Calculated properties

BaSrAuBi [F-43m, cubic] | DFT (r2SCAN) (remark: without LO-TO splitting) | highest phonon wavenumber at q = 0 (without LO–TO splitting) 99 cm⁻¹
beryllium peroxide [Pa-3, cubic] | ωB97X | theoretical bandgap 12.4 eV
CsAg3Br4 [Pm-3m, cubic] | TASK (remark: doubtful) | hole effective mass (harmonic mean over directions) 0.878 mₑ
KCuH2 [C2/m, monoclinic], +1% [001] uniaxial strain | hybrid DFT (HSE06) | theoretical bandgap 2.2 eV
KNaYScS4 [P2/m] | DFT-PBEsol | ε(0) 17
NaLiMgTe2 [I-4m2] | hybrid DFT (HSE06) | theoretical direct band gap 2.637 eV
Li2MgPbSe4 [I-4, tetragonal] | DFT (LDA) | theoretical bandgap 1.0 eV
CaSnS2 [P4/mmm] | DFT (r2SCAN) (remark: doubtful: the k-mesh, or the interpolation on it, may be too coarse) | cell volume per atom 24 Å³ per atom
ZrWTi2Si4 [Pm] | AM05 | enthalpy of formation -0.7 eV atom⁻¹
alpha-tungstia [P4/ncc, tetragonal], +1.5% [110] uniaxial strain | rev-vdW-DF2 | theoretical bandgap 0.9 eV; vs lab value: unstrained WO3 (P21/c): band gap 2.75 eV (crystalline)
CsRbCd2As2 [P-3m1, trigonal] | PET-OMat-S+D3(BJ) (machine-learned potential) | softest optical mode frequency at q = 0 (negative if unstable) 38.54 cm⁻¹
Y3InN [Pm-3m], +2.25% biaxial strain in the (001) plane | PET-OMat-S (machine-learned potential) | energy difference ΔE with respect to the unstrained lattice 12.84 meV atom⁻¹ | average in-plane normal stress (+ tensile, − compressive) 3.874 GPa
Zr3C2Si [P63/mmc] | DFT-PBEsol (remark: without LO-TO splitting) | highest phonon wavenumber at q = 0 (without LO–TO splitting) 609 cm⁻¹
KHI2 [C2/c] | rVV10 | theoretical direct band gap 3.660 eV
KSeO4 [P-1, triclinic] | DFT (r2SCAN) | cell volume per atom 17 Å³ per atom
WCu5 [R32], on the lattice of WPt5 | DFT (LDA) | magnetic moment per atom 0.1 μB per atom
rubidium iodate [Pmn21, orthorhombic] | HLE17 | optical transition energy (median) 6.968 eV
InGaAlAs3 [Imm2, orthorhombic] | DFT-PBEsol | softest optical mode frequency at q = 0 (negative if unstable) 56.25 cm⁻¹ | orientation-averaged phonon thermal conductivity at 300 K 16.93 W/m·K | average κ_L at 300 K (isotopically pure) 17.02 W/m·K
Ca4CdAs [P4/mmm, tetragonal] | DFT-PBEsol (remark: without LO-TO splitting) | highest phonon wavenumber at q = 0 (without LO–TO splitting) 190 cm⁻¹
Fr2CdTe2 [Ibam, orthorhombic] | PET-MAD-S 1.6 (machine-learned potential) (remark: without LO-TO splitting) | highest phonon wavenumber at q = 0 (without LO–TO splitting) 151 cm⁻¹
Hg5MnSe2Te4 [P3m1, trigonal] | hybrid DFT (HSE06) (remark: not the ground state; doubtful: it includes the strain energy of another functional's geometry) | enthalpy of formation -0.4 eV atom⁻¹
Si3Ge3N8 [R-3m, rhombohedral] | DFT-PBEsol | elastic stiffness coefficient c13 85.87 GPa | elastic stiffness coefficient c33 637.8 GPa | elastic stiffness coefficient c44 179.9 GPa | polycrystalline Poisson's ratio ν (Hill average) 0.195 | empirically predicted hardness H_V 30.88 GPa | polycrystalline longitudinal sound velocity 9.991 km s⁻¹
CoCu2SiSe4 [I-42m, tetragonal] | r2SCAN+rVV10 (remark: not the ground state) | magnetic moment per atom 0.4 μB per atom
LiNbOsPb [F-43m, cubic] | MACE-MPA-0+D3(BJ) (machine-learned potential) | arithmetic mean of the Voigt and Reuss shear moduli 48.66 GPa | modulus of elasticity (Hill average) 134.4 GPa | elastic stiffness coefficient c11 229.8 GPa | elastic stiffness coefficient c12 168.1 GPa | elastic stiffness coefficient c44 66.02 GPa | polycrystalline Poisson's ratio ν (Hill average) 0.381
YPdCdGe2 [F222, orthorhombic] | DFT (r2SCAN) | density of states within about 0.4 eV of the Fermi energy 0.231 states/eV per atom
CaGa2O4 [Fd-3m] | PET-OMAD-S (machine-learned potential) | B_0 155 GPa
Cs2LiGaF6 [Fm-3m, cubic] | DFT (r2SCAN) | ρ 4.871 g cm⁻³ | average distance from each atom to its closest neighbor 2.188 Å | cell parameter a 8.538 Å | mean distance d_avg of the 12 nearest atoms from the Cs site 3.026 Å
Mg4Zn4S5Se3 [P3m1] | DFT (LDA) (remark: doubtful: it includes the strain energy of another functional's geometry) | enthalpy of formation -1.1 eV atom⁻¹
HfSn3O8 [Pmmm, orthorhombic] | DFT-PBEsol | softest optical mode frequency at q = 0 (negative if unstable) 68.19 cm⁻¹ | orientation-averaged phonon thermal conductivity at 300 K 26.68 W/m·K | average κ_L at 300 K (isotopically pure) 27.45 W/m·K
TiRhPt [P63/mmc, hexagonal] | OFR2 | density of states within about 0.2 eV of the Fermi energy 0.715 states/eV per atom
SP2O6F2 [P-3, trigonal] | r2SCAN+D3(BJ) | hole effective mass (harmonic mean over directions) 4.310 mₑ
Ba3Pd3Zn3CdSi2 [Cm] | MACE-MPA-0 (machine-learned potential) | enthalpy of formation -0.4 eV atom⁻¹